## gaseous W(C2Me2)(CO)4⁻, doublet, anion of: (2-butyne)tetracarbonyltungsten
ωB97X-D3(BJ) results
q_Hirshfeld(W): 0.10 e
Hirshfeld charge on the 2-butyne ligand: -0.38 e
min. signed Hirshfeld charge on one CO ligand: -0.22 e
most positive Hirshfeld charge on a single CO ligand: -0.14 e
Hirshfeld Nα − Nβ for the W atom: 0.25
Hirshfeld spin population on the 2-butyne ligand: 0.15

## gaseous WMe6⁺, doublet, rearranged, cation of: hexamethyltungsten
ωB97X-D3(BJ) results
q_Hirshfeld(W): 0.75 e
Hirshfeld Nα − Nβ for the W atom: 0.83

## gaseous WCp(NO), name: (cyclopentadienyl)(nitrosyl)tungsten
ωB97X-D3(BJ) results
remark: a ground state's spin is unsure
q_Hirshfeld(W): 0.32 e
Hirshfeld fragment charge of Cp: 0.04 e
Hirshfeld charge on the nitrosyl ligand: -0.35 e
Hirshfeld Nα − Nβ for the W atom: 2.03
Hirshfeld ρ_spin(Cp): 0.29
Hirshfeld spin population on the nitrosyl ligand: -0.31

## gaseous WOCl⁺, triplet, cation of: chlorooxotungsten
ωB97X-D3(BJ) results
q_Hirshfeld(W): 1.09 e
q_Hirshfeld(O): -0.15 e
q_Hirshfeld(Cl): 0.06 e
Hirshfeld Nα − Nβ for the W atom: 1.95
Hirshfeld Nα − Nβ for the O atom: -0.05
Hirshfeld Nα − Nβ for the Cl atom: 0.10

## gaseous WF6(SMe2)⁺, doublet, in loosely held pieces, cation of: (dimethyl sulfide)hexafluorotungsten
ωB97X-D3(BJ) results
q_Hirshfeld(W): 1.01 e
minimum Hirshfeld charge on a single F atom: -0.19 e
maximum F partial atomic charge (Hirshfeld): -0.12 e
Hirshfeld Nα − Nβ for the W atom: 0.01
Hirshfeld spin density on each fluorine atom: 0.00

## gaseous WCp2, name: bis(cyclopentadienyl)tungsten
ωB97X-D3(BJ) results
q_Hirshfeld(W): 0.20 e
partial charge per Cp ligand (Hirshfeld): -0.10 e
Hirshfeld Nα − Nβ for the W atom: 1.59
Hirshfeld spin population on each cyclopentadienyl ligand: 0.21

## gaseous WF2(OH)⁺, singlet, cation of: difluoro(hydroxo)tungsten
ωB97X-D3(BJ) results
remark: a ground state's spin is unsure
q_Hirshfeld(W): 1.04 e
partial charge per F atom (Hirshfeld): -0.08 e
q_Hirshfeld(OH): 0.11 e

## gaseous WMe⁺, quintet, cation of: methyltungsten
ωB97X-D3(BJ) results
q_Hirshfeld(W): 0.88 e
net Hirshfeld charge on the Me ligand: 0.12 e
Hirshfeld Nα − Nβ for the W atom: 3.90
integrated Hirshfeld spin density on the methyl group: 0.10